First-principles data

r2SCAN with semicore states gives an In atom (bonded to 5 O at 2.04 to 2.30 Å) in a-InGaZnO₄ (low density, 5.53 g/cc) (defect-free quenched configuration #5) (remark: such values missed their lab check, which had only other elements; a learned potential made the glass) a ¹¹⁵In quadrupolar coupling constant C_Q of 181 MHz.